Calculations on PbSnS₂ in Amm2, no. 38 (in the PbSnSe₂ lattice) with r2SCAN+rVV10 yield an electron band mass of 0.20 m_0.
Calculations on MgAu₅Ag₂ in I4/mmm, no. 139 with r²SCAN yield a bulk elastic modulus of 128 GPa.
With HSE06, we obtain for ZrIrSi in Pnma, no. 62 (remark: doubtful: it includes the strain energy of another functional's geometry) a formation energy from the elements of -1.29 eV atom⁻¹.
Experiment gives unstrained Fe (Im-3m) an ordered moment of 2.18 μB (for Fe, spin moment, 3d plus 4s, neutron diffraction). With r²SCAN, we obtain for bcc elemental iron (+3% biaxial (110) strain at constant perpendicular cell length) a density of electronic states g(E) within roughly 0.2 eV on either side of the Fermi level of 0.691 states/eV per atom, a mean Fermi velocity ⟨v_F⟩ of 4.954 10⁵ m/s, a spin polarization around the Fermi energy of -66.67 % and a largest local magnetic moment (spin contribution) of 2.878 μ_B.
With PBEsol, we obtain for Ca4Mg2As2BiSb in Cm (+1% uniaxial strain along [001], other dimensions held) a hole eff. mass (directional harmonic avg.) of 0.413 m_0, a strain energy E_s of 0.449 meV/atom and a uniaxial stress (tension positive) of 0.579 GPa.
Calculations on manganese aluminum in P4/mmm, no. 123 (under uniaxial strain of -0.75% in the [001] direction) with r²SCAN yield an atomic volume of 13.3 Å³ per atom.
Calculations on ScHf2TiC4 in P2/m with r²SCAN yield an atomic volume of 11.9 Å³ per atom.
With PBEsol, we obtain for Ba₂Ag₄CuGe₃ in P4̄m2, no. 115 (remark: doubtful) a density of electronic states g(E) within roughly 0.2 eV on either side of the Fermi level of 0.420 states/eV per atom.
With PET-MAD-S 1.6 (machine-learned potential), we obtain for YZr₂Rh₄Zn in R3̄m, no. 166 a wavenumber of the lowest-lying optical phonon at the Brillouin zone centre (negative if imaginary) of 67.54 cm⁻¹.
With r2SCAN+rVV10, we obtain for Nb₂MoReSe₈ in P3m1, no. 156 an atomic volume of 21.4 Å³ per atom.
With r²SCAN, we obtain for LaCoNb₂O₇Br in P4/mmm, no. 123 a net magnetic moment μ of 0.25 μB per atom.
Calculations on CdSnBi₂ in Fm3̄m, no. 225 (pressurized to 1.5 GPa) with PBEsol yield a density of electronic states g(E) within roughly 0.2 eV on either side of the Fermi level of 0.572 states/eV per atom and a mean Fermi velocity ⟨v_F⟩ of 8.787 10⁵ m/s.